First-principles data

r2SCAN+rVV10 with HSE06 band edges gives monoclinic MgWO4(010) deposited on tetragonal TeO2(101) a barrier height for holes going from MgWO4 to TeO2 of -0.284 eV and a barrier height for electrons going from TeO2 to MgWO4 of 0.404 eV.
r2SCAN+rVV10 with HSE06 band edges gives trigonal Mg3Nb6O11(11-20) deposited on tetragonal CuGaS2(110) a barrier height for holes going from Mg3Nb6O11 to CuGaS2 of 0.128 eV and a barrier height for electrons going from CuGaS2 to Mg3Nb6O11 of -0.874 eV.
r2SCAN+rVV10 with HSE06 band edges predicts that Fm-3m Ar(110) on Pbcn MgTe2O5(001) has a barrier height for holes going from Ar to MgTe2O5 of -5.80 eV and a barrier height for electrons going from MgTe2O5 to Ar of 1.34 eV.
r2SCAN+rVV10 with HSE06 band edges predicts that Cc Cu2SiS3(010) on Fm-3m PbTe(110) has a barrier height for holes going from Cu2SiS3 to PbTe of -0.378 eV and a barrier height for electrons going from PbTe to Cu2SiS3 of 1.74 eV.
r2SCAN+rVV10 with HSE06 band edges predicts that monoclinic La2SiO5(10-1) deposited on cubic Gd2Ti2O7(110) (remark: 4f levels left out) has a barrier height for holes going from La2SiO5 to Gd2Ti2O7 of -0.338 eV and a barrier height for electrons going from Gd2Ti2O7 to La2SiO5 of 1.41 eV.
r2SCAN+rVV10 with HSE06 band edges gives cubic BeTe(110) deposited on tetragonal CuInS2(110) a barrier height for holes going from BeTe to CuInS2 of 0.527 eV and a barrier height for electrons going from CuInS2 to BeTe of 1.72 eV.
r2SCAN+rVV10 with HSE06 band edges gives I4/mmm Sm2O2Te(101) on P63/mmc MoSe2(0001) (remark: 4f levels left out) a barrier height for holes going from Sm2O2Te to MoSe2 of 0.446 eV and a barrier height for electrons going from MoSe2 to Sm2O2Te of 1.07 eV.
r2SCAN+rVV10 with HSE06 band edges predicts that Pnma SrV2O6(001) on Pm-3m BaSnO3(110) has a barrier height for holes going from SrV2O6 to BaSnO3 of 0.114 eV and a barrier height for electrons going from BaSnO3 to SrV2O6 of 1.74 eV.
r2SCAN+rVV10 with HSE06 band edges gives cubic ZnS(110) deposited on cubic RbH(100), lattice match 3 a barrier height for holes going from ZnS to RbH of -1.01 eV and a barrier height for electrons going from RbH to ZnS of -1.50 eV.
r2SCAN+rVV10 with HSE06 band edges predicts that I4/mmm SrO2(001) on Fd-3m Ca2Ta2O7(110) has a barrier height for holes going from SrO2 to Ca2Ta2O7 of -0.236 eV and a barrier height for electrons going from Ca2Ta2O7 to SrO2 of 0.757 eV.
r2SCAN+rVV10 with HSE06 band edges predicts that I222 Ag2BaSnS4(010) on Pmn21 Ag3PSe4(010) has a barrier height for holes going from Ag2BaSnS4 to Ag3PSe4 of 0.422 eV and a barrier height for electrons going from Ag3PSe4 to Ag2BaSnS4 of 0.415 eV.
r2SCAN+rVV10 with HSE06 band edges predicts that tetragonal Sr3SiO5(100) deposited on trigonal La2O3(0001) has a barrier height for holes going from Sr3SiO5 to La2O3 of 0.713 eV and a barrier height for electrons going from La2O3 to Sr3SiO5 of 1.05 eV.